DFT results

| compound | space group | case | theory | result |
|---|---|---|---|---|
| Zr$_{2}$AgSe$_{4}$ (zirconium silver selenide) | I4$_{1}$/amd | Hf substituting for Zr (HfZr), substitution level 1/8 | r2SCAN meta-GGA | electronic DOS in a window of about ±0.4 eV centered on the Fermi energy 0.428 states/eV per atom |
| RuCoNi | I4mm | (100) surface, 10.2 Å film | HSE06 hybrid DFT | calculated E$_{g}$ 0.00 eV |
| Ag-Cu compound Ag$_{2}$Cu$_{3}$ | P4/mmm | (100) face, d$_{slab}$ = 9.7 Å | HSE06 hybrid DFT | calculated E$_{g}$ 0.00 eV |
| KBiSTe | R3m | neutral Te vacancy, 28-atom cell | DD-r²SCANH | calculated maximum bandgap in the neighbourhood of the Fermi energy 1.925 eV; calculated energy separation between the highest filled and lowest empty states 1.925 eV |
| BeZnS$_{2}$ (beryllium zinc sulfide) | P-4m2 | Cl substituting for S (ClS), substitution level 1/16 | r²SCAN+D3(BJ)-ATM | substitution energy E$_{sub}$ 2.47 eV |
| Ti$_{3}$TaC$_{3}$ (titanium tantalum carbide) | Cmcm | - | r²SCAN+SOC | electronic DOS in a window of about ±0.4 eV centered on the Fermi energy 0.347 states/eV per atom |
| Sr-Pt-Zn-Al compound Sr$_{2}$Pt$_{4}$Zn$_{3}$Al | P-4m2 | - | r2SCAN meta-GGA | E$_{f}$ -0.83 eV per atom |
| Al$_{2}$S$_{2}$Se | C2/m | - | TASK | m$_{e}$* 0.61 mₑ |
| SrPd$_{2}$Si$_{2}$ (strontium palladium silicide) | I4/mmm | (100) face, d$_{slab}$ = 4.3 Å | HSE06 hybrid DFT | E$_{vac}$ − E$_{F}$ 3.48 eV |
| CeRh$_{2}$Ge$_{2}$ (cerium rhodium germanide) | I4/mmm | - | DFT-LDA | electronic DOS in a window of about ±0.2 eV centered on the Fermi energy 1.801 states/eV per atom |
| Ta-Nb-Sn compound TaNbSn | I4mm | neutral Ta vacancy (VTa), periodic cell with 27 atoms | r²SCAN+SOC | electronic DOS in a window of about ±0.4 eV centered on the Fermi energy 0.536 states/eV per atom |
| Nb-Rh-Co-Ga compound NbRhCoGa | I-4m2 | - | HSE06 hybrid DFT | E$_{f}$ -0.46 eV per atom |